Ti8Pb3SiN4 (R-3m) | r2SCAN | heat of formation -1.04 eV/atom
Y2Pd6B (R-3m) | PET-OMat-S (machine-learned potential) (remark: doubtful) | heat of formation -0.84 eV/atom